Q: What does RPBE on r2SCAN+rVV10 geometries give for isolated chromium atom on a free-standing hexagonal BN monolayer with a quadruple vacancy, formed by removing one B atom and the three atoms bonded to it (remark: the same calculation in r2SCAN+rVV10 missed its lab check)?
A: The binding energy (at its deepest site, against the free atom, positive if bound) is 1.03 eV and the energy relative to an adatom on the pristine sheet (at its deepest site) is -1.16 eV.